First-principles data

Calculations on a (110) thin film of ScRu intermetallic (≈9-Å-thick layer) with r2SCAN meta-GGA yield a vacuum work function of 3.95 eV.

Calculations on a (010) thin film of platinum germanide PtGe (≈7-Å-thick layer) with WC yield a vacuum work function of 4.80 eV.

Calculations on the (110) surface of Ti2HgSn (Pmmm) (4.8 Å film) with revPBE yield a vacuum work function of 4.11 eV.

Calculations on the (110) face of half-Heusler MgPtSb (F-43m) (thickness t = 11.2 Å) with DFT (PBE) yield a vacuum work function of 4.29 eV.

Calculations on the (001) face of CoCu intermetallic (Pmmn) (thickness t = 10.0 Å) with DFT (PBEsol) yield a vacuum work function of 4.39 eV.

Calculations on the (100) face of PtCdPb intermetallic (P4/nmm) (thickness t = 11.8 Å) with DFT (PBE) yield a vacuum work function of 4.00 eV.

Calculations on the (010) face of ordered Ga0.5Al0.5Sb (Cm) (thickness t = 5.5 Å) with DFT (PBEsol) yield a vacuum work function of 4.52 eV.

Calculations on the (100) face of titanium cobalt silicide TiCoSi (Pnma) (thickness t = 9.2 Å) with r2SCAN meta-GGA yield a vacuum work function of 4.91 eV.

With DFT-LDA, we obtain for the (010) surface of Ti2SiGe (C2/m) (7.3 Å film) a vacuum work function of 4.11 eV.

Calculations on the (001) face of δ-TiN (thickness t = 8.5 Å) with PBE+rVV10L yield a vacuum work function of 2.89 eV. Experimentally, TiN (Fm-3m) has a work function of 4.6 eV.

With DFT (PBEsol), we obtain for the (010) face of TaW2Ge2Si4 (Cm) (thickness t = 9.2 Å) a vacuum work function of 4.37 eV.

With DFT (PBEsol), we obtain for a 2D slab of CrNbSe3S (remark: doubtful) a vacuum work function of 5.23 eV.